1. substrate-free Hf0.5Zr0.5O2 film with a thickness of 8 cation layers, cut parallel to the (110) plane of the polar Pca21 crystal, P ∥ c, alternating Hf/Zr planes, 3 H2O(ads)/37 Å² on each face: r2SCAN+rVV10 (remark: not checked against measurements) polar displacement at the film centre normalised to bulk, projected on the bulk polarisation direction 95 %, in-plane polar displacement of cations relative to anions at the film centre (magnitude) 0.275 Å, magnitude of the relative cation–anion displacement along the surface normal in the middle of the slab 0.000 Å
2. a free-standing (010) film of 6 cation layers cut from polar orthorhombic (Pca21) HfO2, polar axis c, bare: r2SCAN+rVV10 (remark: not checked against measurements) polar displacement at the film centre normalised to bulk, projected on the bulk polarisation direction 108 %, in-plane polar displacement of cations relative to anions at the film centre (magnitude) 0.311 Å, magnitude of the relative cation–anion displacement along the surface normal in the middle of the slab 0.000 Å
3. substrate-free ZrO2 film with a thickness of 8 cation layers, cut parallel to the (101) plane of the polar Pca21 crystal, 3 adsorbed H2O per face in a 37 Å² cell, negative face given 1 H⁺ taken from the positive face, polar direction c: r2SCAN+rVV10 (remark: not checked against measurements) polar displacement at the film centre normalised to bulk, projected on the bulk polarisation direction 109 %, in-plane polar displacement of cations relative to anions at the film centre (magnitude) 0.216 Å, polar shift of the cation sublattice against the anion sublattice at the slab center, toward the positive face 0.231 Å